cubic In$_{2}$O$_{3}$, Ga on the In site (Ga$_{In}$), charge +1, spin 1/2, on the In site with 6 O at a mean 2.18 Å, about C1 symmetry, nucleus: In with 6 O at 2.11 to 2.26 Å, 4.81 Å from the atom with the most spin by PBEsol on HSE06 geometries → quadrupole coupling eQVzz/h of ¹¹⁵In -155 MHz, net spin on the atom (in its Voronoi cell) 0.001 electrons
InGaZnO$_{4}$ (No. 10), vanadium on the Ga site, Ga and Zn ordered in rows, charge +1, spin 1/2, about Cs symmetry, nucleus: In with 6 O at 2.14 to 2.22 Å, 3.63 Å from the atom with the most spin, mean of 2 alike by HSE06 (remark: the sign means little, as η is near 1) → quadrupole coupling eQVzz/h of ¹¹⁵In 149 MHz, field-gradient asymmetry η 0.90